Simulation summary

[r2SCAN+rVV10] PdCoO2 (0001)/Mo2N (101) interface: work of separation = 5.46 J/m², shortest distance across = 2.39 Å, contact potential = 0.708 eV
[r2SCAN+rVV10] Ni (111)/AlInN2 (010) [wurtzite (10-10)] interface (remark: this method failed a lab check: work of separation): work of separation = 2.61 J/m²